Simulation summary

GaAlN2 in P-4m2, +1.6% biaxial strain in the (001) plane / LDA / volume: 10.8 Å^3/atom
GaIn2N3 in P-3m1, ε_[0001] = -0.75%, uniaxial / LDA / energy relative to the unstrained structure: 0.832 meV per atom / axial stress under uniaxial loading (tensile positive): -2.752 GPa
RhIrLa2 in Fm-3m / LDA (remark: doubtful: it includes the strain energy of another functional's geometry) / E_form: -0.52 eV per atom
zinc-blende BeSe in F-43m, +1% biaxial strain in the (001) plane / PET-OMat-S (machine-learned potential) / volume: 17.6 Å^3/atom
AgSr in R-3m / HISS+SOC / density of electronic states g(E) within roughly 0.2 eV on either side of the Fermi level: 0.482 states/eV per atom / mean magnitude of the group velocity on the Fermi surface: 6.812 10⁵ m/s
Pd4CoFeTa2 in Cmmm / PBEsol / K0: 232 GPa
infinite-layer NiLaO2 / PET-OMat-S (machine-learned potential) / minimum optical phonon frequency ω_min at the Γ point (imaginary modes negative): -53.40 1/cm
NiPt2Mg in Cmmm, +2.25% [010]/[100] shear strain / MACE-MPA-0 (machine-learned potential) / minimum optical phonon frequency ω_min at the Γ point (imaginary modes negative): 60.13 1/cm